DFT results

r2SCAN predicts that Co$_6$CuGa$_5$ in Immm, orthorhombic has a field gradient Vzz (Cu) of -0.20 ×10²¹ V/m², a field gradient's asymmetry (Cu) of 0.06, a quadrupole coupling size (Cu) of 1.09 MHz and a highest NQR line (Cu) of 0.543 MHz.
r2SCAN+rVV10 predicts that La2AgInSe5 in Pnma has a field gradient Vzz (Ag) of 8.59 ×10²¹ V/m², a field gradient's asymmetry (Ag) of 0.64, a field gradient Vzz (In) of -7.92 ×10²¹ V/m², a field gradient's asymmetry (In) of 0.71, a quadrupole coupling size (In) of 148 MHz and a highest NQR line (In) of 23.6 MHz.